We ran PBE on LaRhZn [Pnma] and found that its formation energy per atom is -0.7 eV atom⁻¹.

When K$_{2}$FeIO$_{6}$ [Fm-3m, No. 225] is calculated with r2SCAN, the formation energy per atom is -1.2 eV atom⁻¹.

We ran r2SCAN on K$_{3}$CrS$_{4}$ [P-42$_{1}$c, No. 114] and found that its formation energy per atom is -1.1 eV atom⁻¹.

When MoCoLu2O6 [P21/m, No. 11] is calculated with r2SCAN+U, the formation energy per atom is -2.8 eV atom⁻¹.

We ran r2SCAN on KPt$_{4}$Ge$_{2}$ [Cmmm, No. 65] (without spin polarization) and found that its formation energy per atom is -0.4 eV atom⁻¹.

We ran r2SCAN on CsUO$_{3}$Br [P2$_{1}$/m, No. 11] and found that its formation energy per atom is -2.9 eV atom⁻¹.

We ran r2SCAN on Li$_{2}$Ca$_{2}$Mg$_{15}$ [R-3m, No. 166] and found that its formation energy per atom is 0.0 eV atom⁻¹.

We ran r2SCAN+rVV10 on Ba4Sb2O [I4mm] and found that its formation energy per atom is -1.8 eV atom⁻¹.

When Y$_{2}$Te$_{3}$ [C2/m, No. 12] is calculated with r2SCAN+rVV10, the formation energy per atom is -1.6 eV atom⁻¹.

When Lu$_{2}$Cu$_{2}$Se$_{3}$S [P2$_{1}$, No. 4] is calculated with r2SCAN+D4, the formation energy per atom is -1.4 eV atom⁻¹.

We ran r2SCAN on ScPd$_{6}$Be [P4/mmm, No. 123] and found that its formation energy per atom is -0.5 eV atom⁻¹.

We ran r2SCAN on Be(BF$_{4}$)$_{2}$ [P-4, No. 81] and found that its formation energy per atom is -3.1 eV atom⁻¹.